Computed values

KCaGd3Y2O5Cl6 in P31m by r2SCAN => enthalpy of formation -3.1 eV per atom
ordered GeSe0.5S0.5 in P3m1 by rev-vdW-DF2 => volume 25 Å³/atom
SrCoMoN3 in P-1 by r²SCAN+rVV10 => mass per unit volume 5.36 g/cm3, energy above the convex hull of competing phases 107 meV/atom, cohesive energy of the solid 5.17 eV per atom
Y3NiBS7 in P63, double counting: following, bands: pbesol, kelvin: 600 by PBEsol+DMFT at 600 K => proportion of states on the magnetic ions at that gap's poorer edge 28 %